Computed values

r2SCAN0 predicts that CdHg3BeSTe4 in Pm (remark: doubtful: it includes the strain energy of another functional's geometry) has an energy of mixing from Cd4BeSTe4 and Hg4BeSTe4 in the R3m structure of 5.249 meV/atom. r2SCAN+SOC gives Cd3HgBeSTe4 in Pm (remark: doubtful: it includes the strain energy of another functional's geometry) an energy of mixing from Cd4BeSTe4 and Hg4BeSTe4 in the R3m structure of -3.051 meV/atom.